First-principles data

With DFT (r2SCAN), we obtain for CuAl₂Se₄ in #121 a volume of 23.3 Å³/atom.

Calculations on GaB₄N₃P₂ in #44 with DFT (r2SCAN) yield a volume of 9.4 Å³/atom.

Calculations on BaPdPO6 in P312 with DFT (r2SCAN) (remark: without LO-TO splitting) yield a top optical phonon of 744 cm-1.

With GAM, we obtain for Pt₂CuAl in #139 an energy of formation of -0.65 eV/atom.

Calculations on LaAl₂Sb in #123 with DFT-PBEsol yield an energy of formation of -0.47 eV/atom.

With SevenNet-l3i5 (machine-learned potential), we obtain for Ag₃SO₄F in #215 (under uniaxial strain of -2% in the [110] direction) a volume of 14.6 Å³/atom.

Calculations on WHfMoO₆ in #149 with PBEsol+DMFT yield a calculated band gap of 0.00 eV.

With PET-OMat-S (machine-learned potential), we obtain for CsCuCdSe₂ in #67 (remark: without LO-TO splitting) a top optical phonon of 297 cm-1.

Calculations on Ba2PdLi in R3m (on the lattice of Ba2NiLi) with hybrid DFT (HSE06) yield a density of states within about 0.2 eV of the Fermi level of 0.899 states/eV per atom and a mean Fermi velocity of 2.913 10⁵ m/s.

Calculations on Cr₃MnSn₂ in #99 with DFT (r2SCAN) yield a lowest optical phonon at the zone centre (negative if imaginary) of 98.43 cm⁻¹.

With DFT (r2SCAN), we obtain for InTaO₄ in #12 a lowest optical phonon at the zone centre (negative if imaginary) of 69.04 cm⁻¹, a mean lattice thermal conductivity at 300 K of 6.851 W/(m K) and a mean lattice thermal conductivity at 300 K with a single isotope of each element of 6.855 W/(m K).

With GW (G0W0 from HSE06), we obtain for ordered GaP₀.₂As₀.₈ in #82 a calculated band gap of 1.98 eV. Experimentally, GaP0.2As0.8 (alloy, F-43m) has a band gap of 1.65 eV (300 K, direct, electroreflectance).

With PET-MAD-S 1.6 (machine-learned potential), we obtain for InGa₂AlN₂As₂ in #6 a bulk modulus of 98 GPa.

Calculations on Zn₂Ge₂P₃Sb in #5 (under uniaxial strain of -3.6% in the [010] direction) with DFT-PBEsol yield an energy relative to the unstrained cell of 6.775 meV/atom and a uniaxial stress, positive in tension of -2.691 GPa.

With GFN1-xTB (tight binding), we obtain for B₄N₂AsP in #6 (at 4.5 gigapascals) a lowest optical phonon at the zone centre (negative if imaginary) of 171.4 cm⁻¹.

With r2SCAN+SOC, we obtain for Cu₂TlAlSeS₃ in #1 an energy of mixing from Cu2TlAlSe4 and Cu2TlAlS4 in the I-4 structure of 2.767 meV/atom.